First-principles data

At the PET-MAD-S 1.6 (machine-learned potential) level, ZnBiF6 (R-3) (+2.4% uniaxial strain along [0001]) (remark: doubtful: it relaxed to a cell whose proportions differ from the given one's by over 8%) shows a strain energy Es of 1.242 meV per atom and a uniaxial tensile stress (negative in compression) of 1.140 GPa. According to rigid-ion Morse (force field), Sc₂GeSnO₇ (#8) (remark: doubtful: it relaxed to a cell whose proportions differ from the given one's by over 8%) has a volume per atom of 13.9 Å3/atom. According to HSE, Si₄Ge₃Sn (#6) (-1% isotropic strain within the (001) plane) has a computed min. direct gap of 0.594 eV. According to r²SCAN, ScMn2 (P63/mmc) (on the lattice of TaMn2) has a DOS near EF (about ±0.4 eV) of 0.988 states/eV per atom. According to GGA-PBEsol, BaSrZr2O6 (Pmm2) (-1% uniaxial strain along [010]) has a volume per atom of 14.3 Å3/atom. According to GGA-PBE, thortveitite (scandium disilicate) (#12) (-1% isotropic strain within the (001) plane) has a strain energy Es of 1.858 meV per atom and an avg. in-plane stress (+ = tension) of -2.325 GPa. At the r²SCAN level, SrMnPb₂ (#139) (remark: not the ground state) shows a computed bandgap of 0.00 eV. At the PET-OMat-S (machine-learned potential) level, TiVO₄ (#7) (-1.5% isotropic strain within the (010) plane) shows a volume per atom of 10.4 Å3/atom. At the optB88-vdW level, LaHfNO₂ (#24) (remark: doubtful: it includes the strain energy of another functional's geometry) shows an enthalpy of formation of -3.18 eV atom⁻¹. At the GGA-PBEsol level, BaSrHf2O6 (Fm-3m) (on the lattice of BaSrTi2O6) shows an average nearest-neighbor distance of 2.131 Å and an average of the 6 shortest interatomic distances from the Hf site of 1.968 Å. At the GGA-PBE level, InGa₃As₄ (#8) (+1.6% isotropic strain within the (100) plane) shows a maximum first-shell bond length around arsenic of 2.657 Å and an out-of-plane strain ε⊥ for the (100) orientation of -0.645 %. At the PET-OMAD-S (machine-learned potential) level, OsAl₂ (#139) shows a lowest Γ-point phonon frequency excluding acoustic modes (imaginary reported as negative) of 243.3 cm⁻¹.